- clean Ag(111) surface, surface Ag atom (bonded to H and 9 Ag; 0.1 Å above the adsorbate-free surface's top heavy atom; one of 2 alike) beside the adsorbed product of the step N2H4 → NHNH2* + H* (N2H4 dissociates at a bond to H), surface coverage 0.87 nm⁻²: r2SCAN ΔSCF on r2SCAN+rVV10 geometries (remark: the product may have lower forms) Ag 3d5/2 core-level binding energy (CLBE, Fermi-level reference, aligned to one measured peak) 368.23 eV, binding energy offset of the silver 3d5/2 photoemission peak from the substrate's own peak -0.08 eV, initial-state component of the Ag 3d5/2 binding energy shift with respect to the substrate line -0.10 eV, core-hole screening contribution to the Ag 3d5/2 BE shift relative to the substrate signal 0.02 eV